Computed values

PBEsol gives Cs2MnCl5Br (I4mm) (spins up-up-down) a ⟨dNN⟩ of 2.579 Å.

PBEsol gives Mg2La2Sb2N (I4/mmm) a DOS near EF (about ±0.2 eV) of 0.348 states/eV per atom, a shear modulus (VRH average) of 39.92 GPa, a Young's modulus (Voigt–Reuss–Hill average) of 99.64 GPa, an elastic constant C11 of 114.9 GPa, an elastic constant C12 of 60.84 GPa and an elastic constant C13 of 24.70 GPa.

SevenNet-0 (machine-learned potential) predicts that Ba6Pd5O15 (R32) has a shear modulus (VRH average) of 30.56 GPa, a Young's modulus (Voigt–Reuss–Hill average) of 81.73 GPa, an elastic constant C11 of 116.8 GPa, an elastic constant C12 of 57.96 GPa, an elastic constant C13 of 58.29 GPa and an elastic constant C33 of 187.3 GPa.

LDA gives Ti2GaN MAX phase (+2.25% uniaxial strain along [0001]) a DOS near EF (about ±0.2 eV) of 0.415 states/eV per atom.

LDA predicts that Sc2AlBN4 (Pm) has a conduction-band effective mass of 1.24 m_e.

revTPSS predicts that MgCd2Sn2Te5 (R-3m) has a calculated bandgap energy of 0.00 eV.

MS1 gives NbW2S8 (P-3m1) (remark: doubtful: it includes the strain energy of another functional's geometry) a ΔEf of -0.21 eV per atom.

HSE06 gives ZnCd7SeTe7 (Pmm2) a calculated direct gap Eg,dir of 1.362 eV.

PBEsol+U predicts that LiUO3 (R-3c) has a conduction-band effective mass of 2.01 m_e.

r2SCAN gives CuHg2AlSe4 (Cm) (+2% uniaxial strain along [001]) a volume per atom of 25.7 Å³ per atom.

TPSS predicts that Sc3Ga (P6_3/mmc) (remark: doubtful: it includes the strain energy of another functional's geometry) has a ΔEf of -0.34 eV per atom.

PBEsol predicts that WCu3 (Pmmn) (on the lattice of WNi3) has a DOS near EF (about ±0.4 eV) of 0.745 states/eV per atom.